DFT results

- Ga3Al2N2P3 (space group I-4m2, No. 119): vdW-DF3-opt2 (remark: doubtful: it includes the strain energy of another functional's geometry) energy of formation -0.50 eV per atom
- BaZn2AsSb (space group P4/nmm): PET-OMAD-S (machine-learned potential) energy of formation -0.54 eV per atom
- Fe5Al4Si (space group P4/mmm): HSE06 hybrid DFT (remark: doubtful: it includes the strain energy of another functional's geometry) energy of formation 0.05 eV per atom
- FeCoTe4 (space group P2/m, No. 10): r²SCAN+rVV10 energy of formation -0.10 eV per atom
- AuAg8 (space group I4/mmm): PET-OMat-S (machine-learned potential) energy of formation -0.03 eV per atom
- TaNb2Mo3 (space group P4/mmm): r²SCAN+SOC (remark: doubtful: it includes the strain energy of another functional's geometry) energy of formation -0.16 eV per atom
- Sr2Au2Sb (space group Immm): BLYP energy of formation -0.92 eV per atom
- Ti3InAl2 (space group P4/mmm): PET-MAD-S 1.6 (machine-learned potential) energy of formation -0.38 eV per atom